{"compound": "an O vacancy with added 2 H near the interface of SiO2 on Si(001) (model 3)", "system": "1.8 Å into the amorphous SiO2 from interface 1", "method": "DFT-HSE06", "remark": "one site in one model; the passivant doesn't stay bonded at the defect", "net spin moment (charge state +1) [μB]": 1, "largest Hirshfeld spin of one atom, on Si (charge state +1) [μB]": 0.45}
{"compound": "C on Si's site near the interface of nitrided SiO2 on the polar faces of 4H-SiC", "system": "3.9 Å into the 4H-SiC from interface 2, the C face, (000-1), of 4H-SiC against nitrided SiO2, at a site bonded to 4 C", "method": "DFT-HSE06", "remark": "one site in one model", "net spin moment (charge state -2) [μB]": 0.00, "length of the C atom's shortest bond, to C (charge state -2) [Å]": 1.604, "intrinsic atomic orbital (IAO) charge of the C atom (charge state -2) [e]": -0.23}
{"compound": "nitrogen dangling bond with three Ga neighbours plus an added F atom, near the interface of a HfO2 on GaN(0001) stack", "system": "1.2 Å into the GaN from interface 2, the N face, (000-1), of GaN against HfO2", "method": "DFT-HSE06", "remark": "one site in one model; the passivant doesn't stay bonded at the defect; the defect moves or rebonds away from this site", "net spin moment (charge state -1) [μB]": 1, "length of the F atom's shortest bond, to Hf (charge state -1) [Å]": 2.071, "intrinsic atomic orbital (IAO) charge of the F atom (charge state -1) [e]": -0.46, "largest Hirshfeld spin of one atom, on N (charge state -1) [μB]": 0.74}
{"compound": "interstitial H near the interface of Al2O3 on In0.5Ga0.5As(110)", "system": "0.1 Å into the amorphous Al2O3 from interface 2, the lower (110) face of In0.5Ga0.5As against Al2O3, bonded to 1 As at charge +1, bonded to 1 As at charge -1", "method": "DFT-HSE06", "remark": "one site in one model", "net spin moment (charge state -1) [μB]": 0.00, "length of the H atom's shortest bond, to As (charge state -1) [Å]": 1.503, "intrinsic atomic orbital (IAO) charge of the H atom (charge state -1) [e]": 0.00}
{"compound": "interstitial H near the interface of Si3N4 on Si(111)", "system": "0.6 Å into the amorphous Si3N4 from interface 1, bonded to 1 N at charge +1, bonded to 1 Si at charge -1", "method": "DFT-HSE06", "remark": "one site in one model; its rebonding leaves an atom further out short of a bond", "net spin moment (charge state 0) [μB]": 1, "length of the H atom's shortest bond, to Si (charge state 0) [Å]": 1.503, "intrinsic atomic orbital (IAO) charge of the H atom (charge state 0) [e]": -0.15, "largest Hirshfeld spin of one atom, on Si (charge state 0) [μB]": 0.40}
{"compound": "interstitial H near the β-Ga2O3(-201)/a-SiO2 interface", "system": "5.2 Å into the β-Ga2O3 from interface 1, bonded to 1 O at charge +1, bonded to 1 Ga at charge -1", "method": "DFT-HSE06", "remark": "one site in one model; the H stays a proton, with its electrons on the stack's own atoms", "net spin moment (charge state 0) [μB]": 1, "length of the H atom's shortest bond, to O (charge state 0) [Å]": 1.002, "intrinsic atomic orbital (IAO) charge of the H atom (charge state 0) [e]": 0.32, "largest Hirshfeld spin of one atom, on Ga (charge state 0) [μB]": 0.28}
{"compound": "H interstitial near the Si2N2O–Si(001) interface", "system": "4.5 Å into the amorphous Si2N2O from interface 2, bonded to 1 N at charge +1, bonded to 1 N at charge -1", "method": "DFT-HSE06", "remark": "one site in one model", "net spin moment (charge state 0) [μB]": 1, "intrinsic atomic orbital (IAO) charge of the H atom (charge state 0) [e]": -0.03, "largest Hirshfeld spin of one atom, on H (charge state 0) [μB]": 0.42}
{"compound": "a Si vacancy with added H near the interface of SiO2 on Si0.75Ge0.25(001) strained to Si", "system": "3.5 Å into the Si0.75Ge0.25 from interface 1", "method": "DFT-HSE06", "remark": "one site in one model; the defect moves or rebonds away from this site", "net spin moment (charge state -1) [μB]": 0.00, "length of the H atom's shortest bond, to Si (charge state -1) [Å]": 1.508, "intrinsic atomic orbital (IAO) charge of the H atom (charge state -1) [e]": -0.13}
{"compound": "•N≡Ga3 dangling bond with an added F, near the interface of SiO2 on polar-face GaN", "system": "1.1 Å into the GaN from interface 2, the N face, (000-1), of GaN against SiO2", "method": "DFT-HSE06", "remark": "one site in one model", "net spin moment (charge state +1) [μB]": 1, "length of the F atom's shortest bond, to N (charge state +1) [Å]": 1.435, "intrinsic atomic orbital (IAO) charge of the F atom (charge state +1) [e]": -0.18, "largest Hirshfeld spin of one atom, on O (charge state +1) [μB]": 0.78}
{"compound": "oxygen vacancy near the GeO2/Ge(001) interface", "system": "0.9 Å into the amorphous GeO2 from interface 2, at a site bonded to 2 Ge", "method": "DFT-HSE06", "remark": "one site in one model", "net spin moment (charge state 0) [μB]": 0.00, "shortest distance across the vacancy, Ge-Ge (charge state 0) [Å]": 2.55}
{"compound": "interstitial H near the interface of amorphous Al2O3 on bixbyite In2O3(001)", "system": "0.6 Å into the amorphous Al2O3 from interface 2, bonded to 1 O at charge +1, bonded to 2 Al at charge -1", "method": "DFT-HSE06", "remark": "one site in one model", "net spin moment (charge state 0) [μB]": 1, "intrinsic atomic orbital (IAO) charge of the H atom (charge state 0) [e]": 0.05, "largest Hirshfeld spin of one atom, on H (charge state 0) [μB]": 0.57}
{"compound": "interstitial H near the interface of HfO2/SiO2 on Si(001)", "system": "4.8 Å into the amorphous HfO2 from interface 2, the first interface of SiO2 with HfO2, bonded to 1 O at charge +1, bonded to 3 Hf at charge -1", "method": "DFT-HSE06", "remark": "one site in one model", "net spin moment (charge state -1) [μB]": 0.00, "length of the H atom's shortest bond, to Hf (charge state -1) [Å]": 2.028, "intrinsic atomic orbital (IAO) charge of the H atom (charge state -1) [e]": -0.32}
{"compound": "O vacancy with added H near the interface of SiO2 on Si0.5Ge0.5(001) strained to Si", "system": "0.3 Å into the Si0.5Ge0.5 from interface 1", "method": "DFT-HSE06", "remark": "one site in one model", "net spin moment (charge state -1) [μB]": 0.00, "length of the H atom's shortest bond, to Si (charge state -1) [Å]": 1.482, "intrinsic atomic orbital (IAO) charge of the H atom (charge state -1) [e]": -0.11}
{"compound": "substitutional N_O near the interface of SiO2 on a Si3N4 substrate", "system": "1.4 Å into the amorphous SiO2 from interface 2, at a site bonded to 2 Si", "method": "DFT-HSE06", "remark": "one site in one model", "net spin moment (charge state -1) [μB]": 0.00, "length of the N atom's shortest bond, to Si (charge state -1) [Å]": 1.645, "intrinsic atomic orbital (IAO) charge of the N atom (charge state -1) [e]": -1.19}
{"compound": "H interstitial adjacent to the Ga-terminated GaAs(001)/HfO2 interface", "system": "0.1 Å into the GaAs from interface 2, the lower cation-terminated (001) face of GaAs against HfO2, bonded to 1 O at charge +1, bonded to 1 Ga + 1 Hf at charge -1", "method": "DFT-HSE06", "remark": "one site in one model", "net spin moment (charge state +1) [μB]": 0.00, "length of the H atom's shortest bond, to O (charge state +1) [Å]": 0.977, "intrinsic atomic orbital (IAO) charge of the H atom (charge state +1) [e]": 0.37}
{"compound": "Si dangling bond (backed by one Ge, one O and one Si) with B in place of the Si near the interface of HfO2/SiO2 on Si0.5Ge0.5(001) strained to Si", "system": "0.6 Å into the Si0.5Ge0.5 from interface 1, the upper (001) face of Si0.5Ge0.5 against SiO2", "method": "DFT-HSE06", "remark": "one site in one model", "net spin moment (charge state 0) [μB]": 0.00, "length of the B atom's shortest bond, to O (charge state 0) [Å]": 1.355, "intrinsic atomic orbital (IAO) charge of the B atom (charge state 0) [e]": 0.05}
{"compound": "N on Si's site near the interface of pseudomorphic Si0.75Ge0.25 on Si(001)", "system": "0.3 Å into the Si0.75Ge0.25 from interface 1, at a site bonded to 1 Ge + 3 Si", "method": "DFT-HSE06", "remark": "one site in one model", "net spin moment (charge state 0) [μB]": 1, "length of the N atom's shortest bond, to Si (charge state 0) [Å]": 1.832, "intrinsic atomic orbital (IAO) charge of the N atom (charge state 0) [e]": -0.95, "largest Hirshfeld spin of one atom, on Ge (charge state 0) [μB]": 0.46}
{"compound": "one B atom on free-standing monolayer h-BN with a four-atom hole (one N and its three neighbours) whose 6 rim atoms are replaced by O", "system": "where it lands", "method": "HSE06-D3(BJ) on r²SCAN+rVV10 geometries", "remark": "bonds of the sheet break open", "net spin moment [μB]": 1, "calculated gap between the filled and empty levels at Γ (in a periodic sheet of 68 atoms) [eV]": 2.70}
{"compound": "N dangling bond back-bonded to two Si with H added, near the interface of Si3N4 with the polar faces of GaN", "system": "2.5 Å into the amorphous Si3N4 from interface 2, the N face, (000-1), of GaN against Si3N4", "method": "DFT-HSE06", "remark": "one site in one model", "net spin moment (charge state 0) [μB]": 0.00}
{"compound": "In interstitial near the amorphous Al2O3/amorphous InGa3Zn2O8 interface", "system": "5.7 Å into the amorphous InGa3Zn2O8 from interface 2, bonded to 6 O at charge +3, bonded to 1 In + 3 O at charge +1", "method": "DFT-HSE06", "remark": "one site in one model", "net spin moment (charge state +3) [μB]": 0.00, "length of the In atom's shortest bond, to O (charge state +3) [Å]": 2.120, "intrinsic atomic orbital (IAO) charge of the In atom (charge state +3) [e]": 1.22}
{"compound": "an O vacancy with added 2 H near the interface of amorphous ZrO2 on amorphous SiO2", "system": "1.2 Å into the amorphous ZrO2 from interface 1", "method": "DFT-HSE06", "remark": "one site in one model", "net spin moment (charge state 0) [μB]": 0.00}
{"compound": "V_O defect in the vicinity of the interface between Al2O3 and the As-terminated (001) surface of GaAs", "system": "1.8 Å into the amorphous Al2O3 from interface 1, the upper As-terminated (001) face of GaAs against Al2O3, at a site bonded to 3 Al", "method": "DFT-HSE06", "remark": "one site in one model", "net spin moment (charge state 0) [μB]": 0.00, "shortest distance across the vacancy, Al-Al (charge state 0) [Å]": 2.58}
{"compound": "B interstitial near the amorphous SiO2/amorphous InGaZnO4 interface", "system": "0.6 Å into the amorphous SiO2 from interface 2, bonded to 3 O at charge +3, bonded to 3 O at charge +1", "method": "DFT-HSE06", "remark": "one site in one model; the defect moves or rebonds away from this site", "net spin moment (charge state +3) [μB]": 0.00, "length of the B atom's shortest bond, to O (charge state +3) [Å]": 1.336, "intrinsic atomic orbital (IAO) charge of the B atom (charge state +3) [e]": 0.68}
{"compound": "W interstitial in a-Si2N2O", "system": "charge +1, mean over cells' lowest sites", "method": "DFT-r2SCAN", "remark": "a learned potential made the glass; the guest binds to a flaw of the glass in some cells", "net spin moment [μB]": 2.3}